compound  space group  theory  result  experiment
Cr2 Mg5 O7  P3m1, no. 156  r²SCAN+U  density ρ 3.99 g/cc; formation energy ΔE_cp relative to the most competing phases 131 meV/atom; total DOS at the Fermi energy 0.16 per eV per atom  -
ErPt2  Fd-3m  PBE  density ρ 16.49 g/cc; formation energy ΔE_cp relative to the most competing phases 35 meV/atom; total DOS at the Fermi energy 0.60 per eV per atom  -
caesium tetrafluoroborate  I-42m, no. 121  r²SCAN+rVV10  density ρ 3.04 g/cc; formation energy ΔE_cp relative to the most competing phases 42 meV/atom; crystal binding energy relative to isolated atoms 5.02 eV/atom  CsBF4 (barite type, Pnma): density = 3.305 g/cm³
cesium hexachlorocerate(IV)  P-3m1, no. 164  r2SCAN  density ρ 3.43 g/cc; formation energy ΔE_cp relative to the most competing phases -93 meV/atom; crystal binding energy relative to isolated atoms 3.83 eV/atom  -